## Ti2PBr (space group P-6m2)
PW91 results
remark: doubtful: it includes the strain energy of another functional's geometry
ΔH_f: -0.9 eV atom⁻¹

## tantalum diselenide, free-standing 2D crystal
PBE+D3(BJ) results
ΔH_f: -0.7 eV atom⁻¹

## InGaPSb (space group Pmm2)
SCAN results
remark: doubtful: it includes the strain energy of another functional's geometry
ΔH_f: -0.2 eV atom⁻¹

## NiPdGeSi (space group Pm), superlattice with 2/2 periodicity
LDA results
remark: doubtful: it includes the strain energy of another functional's geometry
ΔH_f: -0.5 eV atom⁻¹

## InAlSbAs (space group R3m)
PBEsol results
ΔH_f: -0.2 eV atom⁻¹

## InAlSbP (space group Pmm2)
TPSS results
remark: doubtful: it includes the strain energy of another functional's geometry
ΔH_f: -0.2 eV atom⁻¹

## Ni4GeSi3 (space group Pm)
PBEsol results
ΔH_f: -0.5 eV atom⁻¹

## Sc2ZrAs2S2 (space group Pmmm)
PBE results
ΔH_f: -1.4 eV atom⁻¹

## Cu2CoSn (space group Cmcm)
PBEsol results
remark: doubtful: it includes the strain energy of another functional's geometry
ΔH_f: 0.0 eV atom⁻¹

## Ta2W2GeSi7 (space group Imm2), superlattice with 1/1 periodicity
r2SCAN results
ΔH_f: -0.3 eV atom⁻¹

## In4AlGaSb6 (space group P3m1), 1 + 1 superlattice
PET-OMat-S (machine-learned potential) results
ΔH_f: -0.1 eV atom⁻¹

## VGeO4 (space group P-42_1m), superlattice with 2/2 periodicity
r2SCAN results
remark: doubtful: it includes the strain energy of another functional's geometry
ΔH_f: -2.2 eV atom⁻¹

## LuTlPI, free-standing 2D crystal
r2SCAN results
remark: doubtful: it includes the strain energy of another functional's geometry
ΔH_f: -1.1 eV atom⁻¹

## MgAu3 (space group P6_3/mmc)
rev-vdW-DF2 results
remark: doubtful: it includes the strain energy of another functional's geometry
ΔH_f: -0.4 eV atom⁻¹

## WGaB (space group Cmcm)
r2SCAN results
ΔH_f: -0.1 eV atom⁻¹

## Hg2Zn2TeSSe2 (space group P3m1), superlattice with 3/3 periodicity
PBE+D4 results
remark: doubtful: it includes the strain energy of another functional's geometry
ΔH_f: -0.3 eV atom⁻¹

## HfZrCN (space group P3m1), superlattice with 1/1 periodicity
PBEsol results
remark: doubtful: it includes the strain energy of another functional's geometry
ΔH_f: -1.3 eV atom⁻¹

## HfZrSn2S4Se4 (space group P3m1), superlattice with 1/1 periodicity
LDA results
remark: doubtful: it includes the strain energy of another functional's geometry
ΔH_f: -1.1 eV atom⁻¹

## BaAl2PbSi (space group P3m1)
MACE-MPA-0 (machine-learned potential) results
ΔH_f: -0.2 eV atom⁻¹

## Y4AlGaN6 (space group P-3m1), superlattice with 1/1 periodicity
PBEsol results
remark: doubtful: it includes the strain energy of another functional's geometry
ΔH_f: -1.4 eV atom⁻¹

## vacancy-ordered double perovskite cesium hexachlorostannate
LDA results
remark: doubtful: it includes the strain energy of another functional's geometry
ΔH_f: -1.7 eV atom⁻¹

## Co2Cu2AlGaAs2 (space group P21), 2 + 2 superlattice
r2SCAN results
remark: doubtful: it includes the strain energy of another functional's geometry
ΔH_f: -0.1 eV atom⁻¹

## Ni2SeS (space group P-3m1), superlattice with 4/4 periodicity
PBE results
ΔH_f: -0.2 eV atom⁻¹

## SrEuTl4 (space group P-6m2), superlattice with 1/1 periodicity
LAK results
remark: doubtful: it includes the strain energy of another functional's geometry
ΔH_f: -0.2 eV atom⁻¹

## BiSbSe3, free-standing 2D crystal
PBE+D3(BJ) results
ΔH_f: -0.3 eV atom⁻¹

## ZnAlPS (space group R3m)
PBEsol results
ΔH_f: -0.7 eV atom⁻¹

## Rb2Au6P2IBr (space group P3m1), superlattice with 2/2 periodicity
PBE results
ΔH_f: -0.3 eV atom⁻¹

## HfTiN (space group P-421m), 2 + 2 superlattice
SevenNet-l3i5 (machine-learned potential) results
ΔH_f: -1.3 eV atom⁻¹

## MnFeCo2Pt2Ni2 (space group Pmmm), superlattice with 2/2 periodicity
BLYP results
ΔH_f: -0.2 eV atom⁻¹

## Mg4SiGe (space group P4/nmm), 2 + 2 superlattice
r2SCAN results
ΔH_f: -0.3 eV atom⁻¹

## HfZrNbN3 (space group P3m1)
PBEsol results
remark: doubtful: it includes the strain energy of another functional's geometry
ΔH_f: -1.7 eV atom⁻¹

## Ta3Nb3C2N4 (space group Pmm2), 1 + 1 superlattice
PBEsol results
ΔH_f: -1.0 eV atom⁻¹